Crystal, Symmetry, System, Functional, Remark, Result
SrCuCrAs2, I-4m2, "(100) surface, 4.0 Å film", r2SCAN, -, net magnetic moment 0.60 μB per atom
tetragonal V8Au(101) surface, "I4/mmm, #139", d_slab = 8.7 Å, HSE06, doubtful: it includes the strain energy of another functional's geometry, surface energy 2.63 J/m²
monoclinic Pb4Cd2Sn2AsTe7, "Cm, #8", large pair separation, PBEsol, -, interaction energy of the pair (negative for attraction) -0.034 eV
double perovskite K2LiAlH6, -, "neutral V_K center, 40-atom simulation cell", HSE06, -, calculated widest gap near the Fermi level 3.485 eV; calculated gap between filled and empty levels 0.000 eV